Computed values

Formula, System, Method, Remark, Vertical level above valence band of orthorhombic Hf0.5Zr0.5O2 (charge -1 to 0) [eV], "E(q = 0, geometry of q = -1) − E(q = 0, relaxed geometry) [eV]", "1D configuration coordinate offset ΔQ, charge states 0/-1 [amu^½ Å]"
interstitial H near the interface of orthorhombic Hf0.5Zr0.5O2(100) on amorphous SiO2, "4.0 Å into the orthorhombic Hf0.5Zr0.5O2 from interface 2, bonded to 1 O at charge +1, bonded to 2 Hf + 1 Zr at charge -1", HSE06, "one site in one model; a metastable level; the H stays a proton, with its electrons on the stack's own atoms; this method missed its lab check; includes rebonding", 0.73, 2.22, 7.8